Calculated properties

compound, case, functional, remark, ¹⁷O QCC (C_Q) [MHz], EFG asymmetry parameter η
amorphous In-Ga oxide (In:Ga = 1:1), "O atom (bonded to 2 In and 2 Ga; 3.76 Å from the defect) at interstitial H (charge -1; as a hydroxyl; nearest metals Ga at 2.4 Å, In at 2.7 Å, In at 2.8 Å, Ga at 3.0 Å and Ga at 3.1 Å)", DFT-r2SCAN, "such values missed their lab check; a learned potential made the glass; it may ionize in a larger cell; metals trap two of the electrons, and in HSE06 such forms are almost never as stable as charge +1", 2.48, 0.79
amorphous In-Zn oxide (In:Zn = 1:1), "O atom (bonded to 2 In and 1 Zn; 3.00 Å from the defect) at an O vacancy holding one H (charge +1; as H on metal; the missing O was bonded to 1 In and 3 Zn; nearest metals In at 1.8 Å, Zn at 2.1 Å, Zn at 2.3 Å, Zn at 3.1 Å and Zn at 3.3 Å)", DFT-r2SCAN, such values missed their lab check; a learned potential made the glass; includes a lasting rearrangement of the glass, 5.19, 0.30